Q: What does HSE06 give for Co at an interstitial site (Coᵢ) in ferroelectric orthorhombic ZrO₂?
A: The nearest-neighbor Co-O distance (charge state -3) is 1.97 Å.